Calculated properties

r²SCAN on HSE06 geometries predicts that a substitutional F impurity at the O site adjacent to a substitutional Nb impurity at the Hf site in baddeleyite-type HfO2 (charge 0, spin 1, on the O site with 3 Hf at a mean 2.08 Å, about C1 symmetry, nucleus: O with 3 Hf at 2.12 to 2.22 Å and 1 Nb at 2.17 Å, 2.17 Å from the atom with the most spin) has a quadrupole coupling eQVzz/h of ¹⁷O of -1.33 MHz and a net spin on the atom (in its Voronoi cell) of 0.059 electrons.
r²SCAN+rVV10//rev-vdW-DF2 predicts that CH3O adsorbed on Ir(111) precovered with 1.9 (EtCp) per nm² (1.61 nm² cell) (remark: the same calculation in rev-vdW-DF2 missed its lab check on clean surfaces) has a formation energy (against CH4(g), H2O(g) and H2(g)) of 1.11 eV.
harmonic transition-state theory on rev-vdW-DF2 gives the reaction Sc(MeCp)3* → Sc(cyclo[C(CH2)CHCHCHCH])(MeCp)2* + H* on Sc/Si-terminated ScSi(010) (axes c < a < b) (remark: this method missed its lab check on barriers; an adsorbed state has a lower form, perhaps behind a barrier) a log10 of the forward rate constant in s⁻¹ (200 °C) of 5.0, a log10 of the forward rate constant in s⁻¹ (300 °C) of 6.3 and a log10 of the forward rate constant in s⁻¹ (400 °C) of 7.3.
PBE0-D3(BJ) on r²SCAN+rVV10 geometries gives the reaction Al-O + H2 → Al-H + H-O of one molecule with one Al-O bond in Al2SiO5 with an amorphous structure (for one 1.87 Å bond chosen as representative, with 5 O around the Al under attack and 4 Al around the leaving O, at 84°, 123° and 138° to the bond) (remark: not checked against measurements; a learned potential made the glass; the search is unsure in glasses with a metal) an energy of the molecule beside the bond before it reacts (relative to the free gas and the empty glass) of 0.20 eV.
GGA-PBEsol predicts that Hf0.5Zr0.5O2 in the orthorhombic Pbcn structure with 12.5% Ti substitution on the cation sublattice (epitaxial constraint: polar phase (111), biaxial strain +2%, orientation of lowest energy for this phase, 1 SQS, Hf14Zr14Ti4O64) (remark: not checked against measurements) has an energy relative to the polar Pca21 film of 23.8 meV per formula unit.
CCSD(T)//ωB97X-D3(BJ) gives gas-phase loss of an Cl atom from AlCl3(py), giving AlCl2(py) (py: pyridine) (remark: not checked against measurements) a bond dissociation energy at 0 K of 5.36 eV.
rev-vdW-DF2 predicts that the surface reaction N2H4(ads) → 2 NH2(ads) on Mo(110) with 2.3 EtCp per nm² coadsorbed (surface cell area 1.75 nm²) (remark: this method missed its lab check on clean surfaces' barriers) has an activation barrier from the adsorbed reactant of 0.29 eV and a reverse activation barrier from the separately adsorbed products of 3.10 eV.
rev-vdW-DF2 gives H transfer from adsorbed CH2CHCH2 to the Ni/Si-terminated NiSi(010) surface (unit cell with b < a < c) to give CH2CHCH* and H* (remark: not checked against measurements) a reaction energy (each species adsorbed separately) of 0.11 eV.
HSE predicts that a substitutional Ge impurity at the La site adjacent to a substitutional Ge impurity at the La site in hexagonal La2O3 [P-3m1, #164] (global-minimum configuration found for each charge state) (remark: not checked against measurements) has a lowest principal value of the elastic dipole (positive if it expands the crystal) (charge 0) of -15.2 eV, a middle principal value of the elastic dipole (positive if it expands the crystal) (charge 0) of -10.0 eV and a highest principal value of the elastic dipole (positive if it expands the crystal) (charge 0) of 3.5 eV.
r²SCAN predicts that amorphous Zn2SiO4 with one added Rh atom (q = +1, average of the lowest-energy sites of the cells) (remark: a learned potential made the glass) has a Bader charge of Rh of 0.58 e and a net spin moment of 0.0 μB.
r²SCAN predicts that Ag in an interstitial position in alpha-Ga2O3 [R-3c, #167] (remark: the spin is unsure; a lower state may be missing) has a unpaired electrons (charge +4) of 1, a unpaired electrons (charge +3) of 2, a unpaired electrons (charge +2) of 1, a unpaired electrons (charge +1) of 0.0, a local moment on the Ag atom (charge +4, in its PAW sphere) of 0.29 μB and a local moment on the Ag atom (charge +3, in its PAW sphere) of 0.71 μB.
HSE06 on r²SCAN geometries predicts that an O atom (bonded to 1 In and 3 Ga; 2.93 Å from the defect) at an O vacancy with one H 3.3 Å away (charge -1; as H on metal; the missing O was bonded to 1 In and 2 Ga; the metals nearest to the vacant site are In at 1.5 Å, Ga at 1.7 Å, Ga at 2.7 Å, Ga at 3.5 Å and In at 3.7 Å) in amorphous In-Ga oxide (In:Ga = 1:1) (remark: such values missed their lab check; a learned potential made the glass; metals trap two of the electrons, and in HSE06 such forms are almost never as stable as charge +1) has a quadrupole coupling C_Q of ¹⁷O of 2.46 MHz.
r²SCAN on r²SCAN+rVV10 geometries gives 2H-WSe2 (P63/mmc) with Re on 2% of the W sites (3.2×10²⁰ cm⁻³) (bulk layered crystal, periodic array of neutral dopants, at the undoped r2SCAN+rVV10 lattice, site symmetry mm2, no spin-orbit coupling) (remark: not checked against measurements; another form is close in energy, and other methods may prefer it) an energy of the conduction valley at 0.25 of the way from K to H relative to the band edge (undoped host) of 0.255 eV, a change on doping in the energy of the conduction valley at 0.25 of the way from K to H relative to the band edge of -0.025 eV, a depth of the valence valley at K below the valence band edge (undoped host) of 0.225 eV and a change on doping in the depth of the valence valley at K below the valence band edge of -0.008 eV.
HSE predicts that a substitutional Sb impurity at the Ga site in zinc-blende GaAs [F-43m, #216] (global-minimum configuration found for each charge state) has an isotropic principal value of the elastic dipole (positive if it expands the crystal) (charge +1, Fermi level at the valence band top) of 8.1 eV.
harmonic transition-state theory on r²SCAN+rVV10//rev-vdW-DF2 predicts that the conversion of adsorbed MoO2(NH2)Br2 to adsorbed MoO2(HBr)(NH)Br on Mo/N-terminated β-Mo2N(001) (remark: the same calculation in rev-vdW-DF2 missed its lab check on barriers) has a log10 of the backward rate constant in s⁻¹ (300 °C) of 11.9.
r²SCAN molecular dynamics predicts that the recoil ejection of SiCl from the surface of (100)-oriented Si slab with a 2×1 reconstruction and every dimer atom singly terminated by Cl (off-normal kick of 25° (from the outward normal, random open azimuth) applied to SiCl as a unit, 9.442 eV, 3 surface Si-Si bonds, Si depth 1.94 Å below the highest atom, 1.18 nm² cell, T = 0 K, single run) has a largest displacement in the slab (as the SiCl comes clear) of 1.50 Å.